## tetragonal CuAuZr2Si4 (P-4m2, tetragonal)
PBEsol results
N(E) within ~0.2 eV of EF: 0.424 states/eV per atom

## trigonal Mo2ZrSn2S10 (P-3m1, trigonal)
LDA results
N(E) within ~0.4 eV of EF: 0.364 states/eV per atom
largest local spin magnetic moment μ_spin: 0.000 μ_B

## rhombohedral Al4CoRhNb2 (R-3m, rhombohedral), at 12 GPa
PBE results
unit-cell parameter a: 4.293 angstrom
unit-cell parameter c: 20.99 angstrom
density: 6.776 g/cc
nearest-neighbor distance averaged over all atoms: 2.597 angstrom
average nearest-neighbor distance at the 14-coordinate Nb site: 2.802 angstrom

## orthorhombic Mg3Ag2LiY3 (Amm2, orthorhombic)
PET-OMAD-S (machine-learned potential) results
softest optical mode frequency at q = 0 (negative if unstable): -81.95 1/cm